When the ligand redistribution ZrCl4(g) + AlI3(g) → ZrCl3I(g) + AlClI2(g) is calculated with ωB97X-D3(BJ), the distance between the newly bonded Zr and I atoms in the first product is 2.65 Å, the Mayer bond order of the new Zr-I bond in the first product is 1.19 and the Hirshfeld charge q(Zr) in the first product is 0.56 e.